First-principles data

| formula | space group | functional | result |
|---|---|---|---|
| silver copper zinc chloride (AgCuZnCl4) | I-4 | DFT (r2SCAN) | net moment 0.00 μB/atom |
| Cs2TeI4 | P4/mmm | hybrid DFT (HSE06) | calculated band gap 1.95 eV |